Compound; Symmetry; Theory; Calculated G0W0 band gap without excitonic effects [eV]
LiSiBO4; I-4, no. 82; G0W0 from r2SCAN, before the exciton; 10.29
RbSrNbO4; P212121, no. 19; G0W0 from r2SCAN, before the exciton; 6.79
CsTiF5; Pnma, no. 62; G0W0 from r2SCAN, before the exciton; 8.75
BaSi2As2; P42mc, no. 105; G0W0 from r2SCAN, before the exciton; 1.02
Sr3Al3TaSi2O14; P321, no. 150; G0W0 from r2SCAN, before the exciton; 7.53
Ga3AlN4; I-42m; G0W0 from r2SCAN, before the exciton; 4.02
scheelite-type yttrium orthovanadate; -; G0W0 from r2SCAN, before the exciton; 4.80
MgB4O7 (magnesium tetraborate); P6122, no. 178; G0W0 from r2SCAN, before the exciton; 10.75